First-principles data

crystal & case & method & remark & result \\
\hline
a free-standing (010) film of 2 cation layers cut from non-polar orthorhombic (Pbcn) HfO2 & indexed on a 4.9 × 5.7 × 5.2 Å cell, bare & r2SCAN on r2SCAN+rVV10 geometries & not checked against measurements & γ_surf (mean of both faces) 1.47 J m-2; energy with respect to the bulk monoclinic (P21/c) phase 1265.8 meV per cation; total energy of the corresponding bulk phase relative to the bulk m-phase (P21/c) 92.7 meV per cation; magnitude of the vacuum-level offset between the two faces 0.00 eV \\
a free-standing (110) film of 6 cation layers cut from tetragonal (P42/nmc) Hf0.5Zr0.5O2 & indexed on a 3.6 × 3.6 × 5.2 Å cell, Hf and Zr in alternate planes, with 2 × (O replaced by 2 F) on each face per 26 Å² cell & HSE06 on r2SCAN+rVV10 geometries & not checked against measurements; it may have no barrier to the lower form; only metastable & γ_surf (mean of both faces, relative to the crystal and free HF and H2O at 0 K) -1.36 J m-2; energy above the monoclinic bulk (space group P21/c), with HF and H2O referenced to the free molecules at 0 K -247.2 meV per cation; reaction energy relative to the bare film per O replaced by 2 F, consuming HF and releasing H2O (negative if favorable) -2.598 eV; magnitude of the vacuum-level offset between the two faces 0.00 eV; change in ionization potential relative to the bare film (from the bulk VBM, averaged over both surfaces) 0.20 eV \\
a free-standing (-101) film of 12 cation layers cut from monoclinic (P21/c) ZrO2 & bare & PBEsol on r2SCAN+rVV10 geometries & not checked against measurements & γ_surf (mean of both faces) 1.34 J m-2; energy with respect to the bulk monoclinic (P21/c) phase 246.7 meV per cation; magnitude of the vacuum-level offset between the two faces 0.00 eV \\